At the r2SCAN meta-GGA level, the Σ9 (221) symmetric tilt grain boundary about the [1-10] axis in CsCl-type NiAl with Ti in place of Al (boundary loaded with 4.06 solute atoms per nm²) (remark: a lower structure may exist) shows a shortest Ti-Ni contact of 2.44 Å, a shortest Ti-Al contact of 2.71 Å, a Ti solute Bader net charge of 1.36 e and a normal expansion relative to the clean grain boundary of -0.03 Å.